First-principles data

K2AgVCl6(10-10) slab (P-3m1, no. 164), 17.8 Å film | DFT (r2SCAN) | magnetic moment 0.20 μ_B/atom
CoCu4, (0001) slab, about 10 Å thick ({111} on the underlying cubic axes), with Ag for the outermost Cu | HSE03 | magnetic moment 0.41 μ_B/atom
IrRhZnSn, (110) slab, about 9 Å thick, with Co for the outermost Ir | hybrid DFT (HSE06) | magnetic moment 0.16 μ_B/atom
FeCo5Ga6(001) slab (Immm, no. 71), 6.0 Å film | DFT (PBEsol) | magnetic moment 0.26 μ_B/atom
EuPdP(11-20) slab (P63/mmc, no. 194), 6.2 Å film | DFT (r2SCAN) | magnetic moment 2.20 μ_B/atom
MnCo3Ga4(110) slab (P4/mmm, no. 123), 3.9 Å film | PBEsol+SOC | magnetic moment 0.74 μ_B/atom
PbMnBr4 (P2/m), sheet, 2 layers | rVV10 | magnetic moment 0.83 μ_B/atom
CoNi4 (I4/m) | r2SCAN+rVV10 | magnetic moment 0.96 μ_B/atom
SrCrMn2F8(100) slab (Cmmm, no. 65), 10.5 Å film | r2SCAN+rVV10 (remark: not the ground state) | magnetic moment 1.17 μ_B/atom
IrCo2Ni2Al5 (P4mm, no. 99) | MS-B86bl | magnetic moment 0.14 μ_B/atom
Hf3VTe8 (R-3m, no. 166), two-dimensional (2D) nanosheet, 2 layers | rev-vdW-DF2 (remark: doubtful) | magnetic moment 0.13 μ_B/atom
Ca2V3O8 (C2/m, no. 12) | hybrid DFT (HSE06) | magnetic moment 0.23 μ_B/atom
Fe5Al4Si(101) slab (P4/mmm, no. 123), 5.5 Å film | DFT (r2SCAN) | magnetic moment 0.72 μ_B/atom
VGeO4 (I41md) | SCAN | magnetic moment 0.17 μ_B/atom
MnTa2S6 (C2/m, no. 12), two-dimensional (2D) nanosheet, 1 layer | SOGGA | magnetic moment 0.13 μ_B/atom
HfZr3VN5(110) slab (I4mm, no. 107), 9.0 Å film | hybrid DFT (HSE06) (remark: not the ground state) | magnetic moment 0.25 μ_B/atom